Simulation summary

r2SCAN predicts that BeKSb (P6$_{3}$/mmc, #194) has an average volume per atom of 28 A^3/atom.
HSE06 gives Ca2YTaO6 (P21/c) an average volume per atom of 13 A^3/atom.
r2SCAN+rVV10 gives CsNa(OH)$_{2}$·4H$_{2}$O (P4mm, #99) a ΔE$_{f}$ of -1.2 eV atom⁻¹.
r2SCAN+rVV10 gives Hf$_{3}$Ni$_{3}$Sb$_{4}$ (I$\bar{4}$3d, #220) a bulk modulus K of 139 GPa.
r2SCAN gives As$_{2}$PtRb$_{2}$ (Cmcm, #63) a ΔE$_{f}$ of -0.6 eV atom⁻¹.
r2SCAN+U+rVV10 predicts that MnSbF8 (P-1) (remark: the magnetic order is undecided) has a maximum magnetic moment on an individual atom of 3.15 μ_B, a net magnetization of 0.36 T and an energy change from FM to the most stable non-FM ordering of 0.0 meV per magnetic atom.
the RPA on formation and cohesion (on PBE's orbitals) predicts that B2 AlNi has a formation energy in the random phase approximation of -0.60 eV atom⁻¹ and a RPA atomization energy per atom of 4.23 eV atom⁻¹. Experiment gives AlNi (Pm-3m) a formation enthalpy of -118 kJ/mol (ordered).
r2SCAN predicts that F$_{2}$O$_{2}$PdSr$_{2}$ (I4/mmm, #139) has a volumetric mass density of 5.58 g/cm³, a cohesion energy of 5.00 eV atom⁻¹ and a DOS at the Fermi level of 0.377 per eV per atom.
PBE+U gives NiReF6 (I4/m) an average volume per atom of 15 A^3/atom.
r2SCAN+rVV10 predicts that F$_{4}$K$_{3}$O$_{2}$Ta (Imm2, #44) has a ΔE$_{f}$ of -3.1 eV atom⁻¹.
PBEsol predicts that Al$_{2}$Dy$_{2}$Ga$_{5}$Ge$_{5}$ (P1, #1) has a volumetric mass density of 5.81 g/cm³ and a DOS at the Fermi level of 0.30 per eV per atom.
r2SCAN+rVV10 predicts that Rb2SnTeO6 (P-31c) has an average volume per atom of 16 A^3/atom.
r2SCAN+U predicts that Mn2CrOsO6 (R3) has a ΔE$_{f}$ of -1.8 eV atom⁻¹.
r2SCAN+U gives Fe$_{3}$Ga$_{3}$O$_{8}$ (C2/m, #12) a ΔE$_{f}$ of -1.9 eV atom⁻¹.
r2SCAN+U predicts that CoKO$_{3}$Rb (Ama2, #40) has a maximum magnetic moment on an individual atom of 2.85 μ_B, a net magnetization of 0.00 T and an energy change from FM to the most stable non-FM ordering of -308.6 meV per magnetic atom.
HSEsol gives CdGeN$_{2}$ (Pmc2$_{1}$, #26) an average volume per atom of 13 A^3/atom.
PBE+U gives CuF$_{4}$Mn (P2$_{1}$/c, #14) a ΔE$_{f}$ of -2.4 eV atom⁻¹.
PBE gives MgPt$_{2}$Ru$_{2}$Ta$_{3}$ (P4/nmm, #129) an average volume per atom of 16 A^3/atom.
r2SCAN+U linear response gives K2Ni2CoF9 (P3m1) (transition: Néel) a mean-field T_N from linear-response exchange constants of 399 K, a Curie-Weiss temperature from linear response of -347 K, a magnon bandwidth from linear-response theory of 106 meV and a magnon velocity from linear response of 25.2 km s⁻¹.
r2SCAN predicts that IrNa$_{3}$O$_{6}$Zn$_{2}$ (C2/m, #12) has a volumetric mass density of 6.23 g/cm³, an energy relative to competing phases of 23 meV per atom, a cohesion energy of 4.03 eV atom⁻¹ and a DOS at the Fermi level of 0.11 per eV per atom.
PBE gives Pt$_{5}$Sn (Cmmm, #65) a bulk modulus K of 214 GPa.
r2SCAN+U predicts that Pr6Ni4O13 (Amm2) has an average volume per atom of 13 A^3/atom.
r2SCAN gives BaBe$_{2}$Rh$_{2}$ (I4/mmm, #139) (spin polarisation off) a volumetric mass density of 6.27 g/cm³, a cohesion energy of 4.52 eV atom⁻¹ and a DOS at the Fermi level of 0.30 per eV per atom.
r2SCAN gives B$_{2}$FeMnW (Imm2, #44) a volumetric mass density of 10.74 g/cm³, an energy relative to competing phases of 73 meV per atom, a cohesion energy of 5.96 eV atom⁻¹ and a DOS at the Fermi level of 0.19 per eV per atom.